Calculated properties

Calculations on the (001) surface plane of Y2Ni3PdGa4 [P-4m2, No. 115] (Y-terminated, with Ni beneath and, on the other side, Ga-terminated, with NiPd beneath) with r²SCAN yield a mean surface energy of 1.57 J/m² and a mean tensile surface stress averaged over directions of 1.2 N/m.

With r²SCAN, we obtain for the (001) surface of Pd4Se [P-421c] (ending in Se over 2 Pd and, on the other side, ending in 2 Pd over 2 Pd) a mean surface energy of 1.21 J/m² and a mean tensile surface stress averaged over directions of 1.4 N/m.

With r2SCAN+rVV10, we obtain for the (110) surface of Cu2GaAlTe4 [I-4] (ending in CuAlTe2 over CuGaTe2 and, on the other side, ending in CuGaTe2 over CuAlTe2) a mean surface energy of 0.51 J/m² and a mean tensile surface stress averaged over directions of 0.5 N/m.

With r²SCAN, we obtain for the (0001) surface plane of Zr5Sn3B [P63/mcm, No. 193] (terminated by ZrB (out of Zr2B), with Zr3Sn3 beneath and, on the other side, terminated by Zr (out of Zr2B), with Zr3Sn3 beneath) a mean surface energy of 1.67 J/m² and a mean tensile surface stress averaged over directions of 1.1 N/m.